- monoclinic SnBi5S5 (C2/m, No. 12): DFT (PBEsol) average DOS within approximately ±0.4 eV of the Fermi level 0.382 states/eV per atom
- orthorhombic Ni5Co6Ir (Cmmm, No. 65), +3% strain applied along the [001] axis: DFT (PBEsol) average DOS within approximately ±0.4 eV of the Fermi level 1.208 states/eV per atom, spin polarization near the Fermi level -49.87 %, largest on-site spin moment 1.724 μ_B, elastic strain energy 6.431 meV/atom, stress along the uniaxial loading direction (positive for tension) 6.700 GPa
- trigonal W3NbSSe7 (P3m1, No. 156), at p = 4.5 GPa: LAK average DOS within approximately ±0.4 eV of the Fermi level 0.205 states/eV per atom
- trigonal Sn3Ge2Si (P3m1, No. 156), (0001) in-plane biaxial strain of -1.5%: hybrid DFT (HSE06) average DOS within approximately ±0.4 eV of the Fermi level 0.095 states/eV per atom
- tetragonal AlCuIrZr (P4/nmm, No. 129): WC average DOS within approximately ±0.4 eV of the Fermi level 0.507 states/eV per atom
- trigonal Al3B3Sb4As2 (P3m1, No. 156), ε_biax = -2.4% in the (0001) plane, all other strains zero: hybrid DFT (HSE06) average DOS within approximately ±0.4 eV of the Fermi level 0.098 states/eV per atom, elastic strain energy 14.71 meV/atom, mean in-plane stress σ∥ (positive = tensile) -4.690 GPa
- triclinic C12H8Br2AuN4 (P-1, No. 2), at p = 2.5 GPa: HSE06+D3(BJ) (remark: doubtful: the average over energy may be far from the value at the Fermi level itself, and can even change the other way) average DOS within approximately ±0.4 eV of the Fermi level 0.103 states/eV per atom
- orthorhombic Al5Ru6W (Cmmm, No. 65): hybrid DFT (HSE06) average DOS within approximately ±0.4 eV of the Fermi level 0.336 states/eV per atom
- tetragonal Bi2CuFeAg2O8 (P-4, No. 81): DFT (PBEsol) (remark: doubtful) average DOS within approximately ±0.4 eV of the Fermi level 0.385 states/eV per atom, spin polarization near the Fermi level 19.94 %
- YZnPb (P63/mmc), -2.25% biaxial strain in the (11-20) plane, other dimensions held: hybrid DFT (HSE06) average DOS within approximately ±0.4 eV of the Fermi level 0.137 states/eV per atom
- tetragonal Rh2USi2 (I4/mmm, No. 139): HSEsol average DOS within approximately ±0.4 eV of the Fermi level 0.307 states/eV per atom, largest on-site spin moment 2.114 μ_B [lab value: ordered moment = 2 μB (ThCr2Si2 type, for U)]
- triclinic Ga2MgAg2Y2 (P1, No. 1), Cm ordered phase: hybrid DFT (HSE06) average DOS within approximately ±0.4 eV of the Fermi level 0.470 states/eV per atom